First-principles data

Crystal & System & Method & Remark & Al 2p3/2 core ionization energy (relative to the vacuum level of the surface with no adsorbate, calibrated using one experimental peak) [eV] \\
\hline
hydroxylated α-Al2O3(0001) (15.3 bridging OH/nm²) & Al atom (bonded to 3 N, and to O of the surface) of intact adsorbed Al(NMe2)3, coverage 0.73 per nm² & r2SCAN ΔSCF on r2SCAN+rVV10 geometries & its lab check passed, but had no case like this; its calibration, in a metal, may not carry over & 77.42 \\